Calculated properties

With r2SCAN+U, we obtain for Ag2PbNpCl8 (silver lead neptunium chloride) (P-1, No. 2) a mean Bader charge (Ag) of 0.61 e, a mean Bader charge (Pb) of 1.36 e, a mean Bader charge (Np) of 2.34 e and a mean Bader charge (Cl) of -0.61 e. With r2SCAN meta-GGA, we obtain for SrGa2Al2 (I4/mmm) a mean Bader charge (Sr) of 1.36 e, a mean Bader charge (Ga) of -1.16 e and a mean Bader charge (Al) of 0.47 e. Calculations on CuMg2V2O8 (copper magnesium vanadium oxide) (P21/c, No. 14) with r2SCAN meta-GGA yield a mean Bader charge (Cu) of 1.27 e, a mean Bader charge (Mg) of 1.77 e, a mean Bader charge (V) of 2.27 e and a mean Bader charge (O) of -1.17 e. Calculations on Ti2Ta3Ge3 (titanium tantalum germanide) (P63/mcm, No. 193) with r2SCAN meta-GGA yield a mean Bader charge (Ti) of 1.13 e, a mean Bader charge (Ta) of 0.69 e and a mean Bader charge (Ge) of -1.45 e. With r2SCAN+rVV10, we obtain for Bi3AuSe2 (P-3m1) a mean Bader charge (Bi) of 0.75 e, a mean Bader charge (Au) of -0.77 e and a mean Bader charge (Se) of -0.73 e. Calculations on cotunnite-type manganese difluoride with r2SCAN+U yield a mean Bader charge (Mn) of 1.67 e and a mean Bader charge (F) of -0.83 e. With r2SCAN+rVV10, we obtain for Fr2LiTaTe4 (francium lithium tantalum telluride) (Fddd, No. 70) a mean Bader charge (Fr) of 0.80 e, a mean Bader charge (Li) of 0.87 e, a mean Bader charge (Ta) of 1.43 e and a mean Bader charge (Te) of -0.97 e. Calculations on intermetallic LaPt2In2 (I4/mmm, No. 139) with r2SCAN meta-GGA yield a mean Bader charge (La) of 1.72 e, a mean Bader charge (Pt) of -1.33 e and a mean Bader charge (In) of 0.47 e. With r2SCAN meta-GGA, we obtain for intermetallic NiPt3Zn (C2/m, No. 12) a mean Bader charge (Ni) of 0.40 e, a mean Bader charge (Pt) of -0.36 e and a mean Bader charge (Zn) of 0.67 e. With r2SCAN meta-GGA, we obtain for Ca2Mg2Zn (C2/c) a mean Bader charge (Ca) of 1.26 e, a mean Bader charge (Mg) of 0.08 e and a mean Bader charge (Zn) of -2.68 e. Calculations on intermetallic Mn2Rh9Ir (P4/mmm, No. 123) with r2SCAN meta-GGA yield a mean Bader charge (Mn) of 0.90 e, a mean Bader charge (Rh) of -0.19 e and a mean Bader charge (Ir) of -0.13 e. With r2SCAN+rVV10, we obtain for TlAgHgTe2 (thallium silver mercury telluride) (C2/m, No. 12) a mean Bader charge (Tl) of 0.46 e, a mean Bader charge (Ag) of 0.10 e, a mean Bader charge (Hg) of 0.14 e and a mean Bader charge (Te) of -0.35 e. With r2SCAN meta-GGA, we obtain for Al2Ga2GeO8 (C2/m, No. 12) a mean Bader charge (Ga) of 1.95 e, a mean Bader charge (Al) of 2.59 e, a mean Bader charge (Ge) of 2.56 e and a mean Bader charge (O) of -1.46 e. With r2SCAN+rVV10, we obtain for Rb2NiPt2S4 (rubidium nickel platinum sulfide) (Fmmm, No. 69) a mean Bader charge (Rb) of 0.83 e, a mean Bader charge (Ni) of 0.53 e, a mean Bader charge (Pt) of 0.11 e and a mean Bader charge (S) of -0.60 e. With r2SCAN meta-GGA, we obtain for intermetallic Pd2Au6Bi (C2/m, No. 12) a mean Bader charge (Pd) of -0.04 e, a mean Bader charge (Au) of -0.12 e and a mean Bader charge (Bi) of 0.78 e. With r2SCAN+rVV10, we obtain for TiTaTe4 (titanium tantalum telluride) (P2/m, No. 10) a mean Bader charge (Ti) of 1.45 e, a mean Bader charge (Ta) of 1.37 e and a mean Bader charge (Te) of -0.71 e.